DFT results

## α-cristobalite SiO2(101) with 4.9 single silanols per nm², band of the Si-O stretch of O bonded to Hf and Si (mixed with the Hf-O stretch of O bonded to Hf and Si; one mode per cell) at the reacting site before the step Hf-O-H* + SiCl4 → Hf-O-SiCl3* + HCl (earlier: HfCl4 binds at O-H and loses Cl as HCl, then H2O replaces the grafted group's Cl with OH, releasing HCl (three times)), 1.6 nm² cell
PBEsol results
mean length of the bonds involved in the stretch: 1.619 Å

## bare Si(001) slab with the (2×1) reconstruction, band of the symmetric Si-H stretch of SiH2 bonded to two Ge (one mode per cell) at the reacting site after the step SiH2(g) → SiH2* (at neighbouring atoms of two dimers in one row (bare Ge and bare Ge)), cell covering 2.4 square nanometres
r2SCAN+rVV10 results
remark: the product may have lower forms
mean length of the bonds involved in the stretch: 1.491 Å
Cartesian force constant of the bonded pair projected onto the bond axis: 16.3 eV/Å²